Simulation summary

Crystal & Symmetry & Functional & ρλ figure of merit along the worst transport axis [×10⁻¹⁶ Ω m²] \\
\hline
ZrTiRh & P4/nmm & r2SCAN meta-GGA & 29.0 \\